Computed values

* BiHf8Zr7O32 in Cm: r²SCAN net spin moment 0.0 Bohr magnetons per atom